Relaxed structures from a DFT study of a kink in the step along [-111] on the (211) surface of W (Im-3m); unreconstructed

They can include metastable forms, forms that only their symmetry keeps from distorting, and reference structures, such as a clean host or a free molecule. Many lattices were held, and may come from another functional.

A slab (24 W atoms), relaxed in PBEsol:
24
Lattice="2.7336 0 0 0.9112 11.2341 0 0 0 23.8" pbc="T T F"
W 1.896 5.143 6.199
W 1.888 9.577 6.68
W 0.958 2.811 7.13
W 0.934 7.245 7.531
W 2.703 0.45 8.013
W 2.731 4.873 8.582
W 2.705 9.319 9.074
W 1.806 2.503 9.592
W 1.802 6.955 10.1
W 0.888 0.145 10.604
W 0.909 4.578 11.145
W 0.913 9.022 11.648
W 2.732 2.212 12.152
W 2.736 6.656 12.655
W 2.757 11.089 13.196
W 1.842 4.279 13.7
W 1.839 8.731 14.208
W 0.939 1.915 14.726
W 0.914 6.362 15.218
W 0.942 10.784 15.787
W 2.711 3.989 16.269
W 2.686 8.423 16.67
W 1.757 1.657 17.12
W 1.749 6.091 17.601

A slab (70 W atoms), relaxed in PBEsol:
70
Lattice="9.3371 0 0 -3.2013 9.4545 0 0 0 24.3" pbc="T T F"
W 1.432 2.587 6.229
W -0.888 3.841 6.378
W 6.053 5.125 6.522
W 3.67 6.41 6.699
W 1.25 7.721 6.872
W -1.151 9.037 7.027
W 8.998 0.904 7.168
W 6.584 2.186 7.333
W 4.171 3.489 7.469
W 1.745 4.789 7.59
W -0.66 6.099 7.755
W 6.274 7.41 7.927
W 3.861 8.701 8.096
W 4.655 0.533 8.282
W 2.272 1.823 8.489
W -0.153 3.119 8.706
W 6.785 4.414 8.856
W 4.385 5.71 9.022
W 1.979 7.015 9.199
W -0.418 8.309 9.387
W 0.383 0.148 9.573
W 7.314 1.43 9.747
W 4.916 2.726 9.92
W 2.514 4.031 10.109
W 0.116 5.328 10.279
W 7.053 6.622 10.445
W 4.653 7.912 10.618
W 2.251 9.203 10.802
W 3.06 1.039 11.008
W 0.666 2.33 11.19
W 7.601 3.626 11.368
W 5.199 4.918 11.532
W 2.802 6.216 11.703
W 0.4 7.509 11.883
W -1.999 8.803 12.064
W 8.135 0.651 12.236
W 5.736 1.946 12.417
W 3.334 3.238 12.597
W 0.936 4.537 12.768
W -1.465 5.829 12.932
W 5.47 7.124 13.11
W 3.075 8.416 13.292
W 3.885 0.251 13.498
W 1.483 1.543 13.682
W -0.917 2.832 13.855
W 6.02 4.126 14.021
W 3.622 5.423 14.191
W 1.22 6.729 14.38
W -1.178 8.025 14.553
W 5.753 9.307 14.727
W 6.553 1.145 14.913
W 4.157 2.44 15.101
W 1.751 3.744 15.278
W -0.649 5.041 15.444
W 6.289 6.335 15.594
W 3.864 7.631 15.811
W 1.48 8.921 16.018
W 2.275 0.754 16.204
W -0.138 2.045 16.373
W 6.795 3.355 16.545
W 4.39 4.666 16.71
W 1.965 5.965 16.831
W -0.448 7.269 16.967
W -2.862 8.55 17.132
W 7.287 0.417 17.273
W 4.886 1.734 17.428
W 2.466 3.044 17.601
W 0.083 4.329 17.778
W 7.024 5.614 17.922
W 4.704 6.867 18.071

A slab (76 W atoms), relaxed in PBEsol:
76
Lattice="9.3371 0 0 -4.5351 10.3183 0 0 0 24.2" pbc="T T F"
W -0.554 3.002 6.22
W 1.79 4.252 6.349
W 4.197 5.568 6.505
W -2.75 6.853 6.651
W -0.353 8.155 6.795
W 2.047 9.434 6.937
W 8.974 0.459 7.074
W 2.039 1.73 7.226
W 4.414 3.038 7.371
W 6.832 4.314 7.481
W -0.122 5.638 7.604
W 2.263 6.917 7.748
W 4.657 8.209 7.91
W -2.294 9.499 8.063
W 4.643 0.48 8.216
W 7.021 1.763 8.349
W 0.128 3.07 8.606
W 2.524 4.363 8.77
W 4.916 5.675 8.928
W -2.026 6.959 9.082
W 0.373 8.258 9.237
W 2.774 9.547 9.387
W 0.378 0.526 9.558
W 2.788 1.817 9.73
W 5.191 3.122 9.884
W -1.752 4.421 10.053
W 0.648 5.722 10.221
W 3.047 7.016 10.381
W 5.45 8.315 10.542
W -1.489 9.603 10.701
W 5.45 0.585 10.854
W 7.856 1.879 11.016
W 0.931 3.18 11.22
W 3.333 4.473 11.378
W 5.733 5.784 11.541
W -1.206 7.082 11.705
W 1.194 8.384 11.861
W 3.599 9.674 12.015
W 1.203 0.645 12.185
W 3.608 1.935 12.339
W 6.008 3.236 12.495
W -0.931 4.534 12.659
W 1.469 5.845 12.822
W 3.871 7.138 12.98
W -3.054 8.439 13.184
W -0.648 9.733 13.346
W 6.291 0.716 13.499
W -0.649 2.003 13.658
W 1.755 3.302 13.819
W 4.154 4.596 13.979
W 6.554 5.897 14.147
W -0.389 7.197 14.316
W 2.014 8.501 14.47
W 4.424 9.793 14.642
W 2.028 0.771 14.813
W 4.429 2.06 14.963
W 6.828 3.36 15.118
W -0.115 4.643 15.272
W 2.278 5.956 15.43
W 4.674 7.248 15.594
W -2.219 8.555 15.851
W 0.159 9.838 15.984
W 7.096 0.82 16.137
W 0.145 2.109 16.29
W 2.539 3.401 16.452
W 4.924 4.681 16.596
W -2.031 6.005 16.719
W 0.388 7.281 16.829
W 2.763 8.589 16.974
W -4.172 9.859 17.126
W 2.755 0.884 17.263
W 5.155 2.163 17.405
W 7.552 3.465 17.549
W 0.605 4.751 17.695
W 3.012 6.066 17.851
W 5.356 7.316 17.98

A slab (18 W atoms), relaxed in PBEsol:
18
Lattice="2.7336 0 0 0.9112 11.2341 0 0 0 20.7" pbc="T T F"
W 1.012 7.212 6.197
W 0.086 0.403 6.677
W 2.786 4.87 7.106
W 2.752 9.313 7.528
W 1.775 2.52 7.983
W 1.823 6.949 8.568
W 0.886 0.152 9.058
W 0.889 4.579 9.554
W 0.917 9.019 10.108
W 2.728 2.215 10.592
W 2.756 6.655 11.146
W 2.759 11.082 11.642
W 1.821 4.285 12.132
W 1.87 8.715 12.717
W 0.893 1.921 13.172
W 0.858 6.364 13.594
W 3.559 10.831 14.023
W 2.633 4.022 14.503

A slab (53 W atoms), relaxed in PBEsol:
53
Lattice="9.3371 0 0 -3.2013 9.4545 0 0 0 21.3" pbc="T T F"
W 2.927 4.129 6.246
W 0.591 5.385 6.395
W -1.799 6.665 6.54
W 5.153 7.951 6.722
W 2.728 9.26 6.892
W 3.522 1.129 7.042
W 1.137 2.445 7.185
W 8.057 3.723 7.341
W 5.638 5.032 7.473
W 3.221 6.337 7.608
W 0.808 7.647 7.776
W -1.599 8.962 7.952
W 8.527 0.803 8.116
W 6.122 2.083 8.294
W 3.743 3.371 8.5
W 1.316 4.666 8.714
W -1.083 5.963 8.871
W 5.859 7.265 9.039
W 3.452 8.57 9.211
W 4.256 0.408 9.401
W 1.848 1.697 9.581
W -0.555 2.986 9.751
W 6.385 4.279 9.913
W 3.979 5.584 10.1
W 1.587 6.878 10.28
W -0.803 8.168 10.47
W 0 0 10.65
W 6.939 1.286 10.83
W 4.549 2.577 11.02
W 2.156 3.871 11.2
W -0.249 5.175 11.387
W 6.691 6.468 11.549
W 4.288 7.757 11.719
W 1.88 9.047 11.899
W 2.684 0.885 12.089
W 0.277 2.19 12.261
W 7.218 3.491 12.429
W 4.819 4.788 12.586
W 2.393 6.083 12.8
W 0.013 7.371 13.006
W -2.392 8.652 13.184
W 7.734 0.493 13.348
W 5.328 1.808 13.524
W 2.915 3.117 13.692
W 0.498 4.423 13.827
W -1.921 5.731 13.959
W 4.999 7.009 14.115
W 2.613 8.326 14.258
W 3.408 0.194 14.408
W 0.983 1.504 14.578
W 7.935 2.789 14.76
W 5.545 4.069 14.905
W 3.209 5.325 15.054

A slab (58 W atoms), relaxed in PBEsol:
58
Lattice="9.3371 0 0 -4.5351 10.3183 0 0 0 21.3" pbc="T T F"
W 6.945 4.356 6.252
W -0.039 5.613 6.383
W 2.35 6.927 6.533
W 4.747 8.215 6.675
W -2.194 9.509 6.825
W 4.746 0.471 6.965
W 7.132 1.805 7.09
W 0.192 3.075 7.245
W 2.568 4.385 7.386
W 4.976 5.671 7.494
W -1.981 6.988 7.627
W 0.399 8.266 7.774
W 2.791 9.559 7.927
W 0.377 0.527 8.072
W 2.773 1.825 8.215
W 5.15 3.112 8.335
W -1.733 4.428 8.628
W 0.661 5.729 8.799
W 3.056 7.037 8.947
W 5.454 8.315 9.097
W -1.482 9.61 9.26
W 5.45 0.581 9.4
W 7.853 1.879 9.561
W 0.927 3.169 9.731
W 3.323 4.477 9.88
W 5.719 5.775 10.048
W -1.206 7.082 10.259
W 1.196 8.374 10.426
W 3.602 9.672 10.579
W 1.2 0.646 10.721
W 3.606 1.944 10.874
W 6.008 3.237 11.041
W -0.917 4.543 11.252
W 1.479 5.841 11.42
W 3.874 7.149 11.569
W -3.051 8.439 11.739
W -0.648 9.738 11.9
W 6.284 0.709 12.04
W -0.652 2.004 12.203
W 1.746 3.282 12.353
W 4.141 4.59 12.501
W 6.535 5.89 12.672
W -0.348 7.206 12.965
W 2.029 8.493 13.085
W 4.425 9.791 13.228
W 2.011 0.759 13.373
W 4.403 2.052 13.526
W 6.782 3.33 13.673
W -0.174 4.647 13.806
W 2.234 5.933 13.914
W 4.61 7.243 14.055
W -2.331 8.513 14.21
W 0.056 9.847 14.335
W 6.996 0.809 14.475
W 0.055 2.103 14.625
W 2.452 3.391 14.767
W 4.841 4.705 14.917
W -2.143 5.962 15.048
